Simulation summary

When FeOCl-type zirconium nitride iodide is calculated with vdW-DF-cx, the crystal density is 5.36 g/cm³ and the energy relative to the most stable decomposition products is 16 meV/atom. In the lab, it shows a density of 5.31 g/cm³ (FeOCl type, X-ray density, X-ray powder diffraction).
When Cs2SnAs2 (space group Ibam) is calculated with r2SCAN, the crystal density is 4.38 g/cm³, the energy relative to the most stable decomposition products is -62 meV/atom and the cohesive energy is 2.66 eV per atom.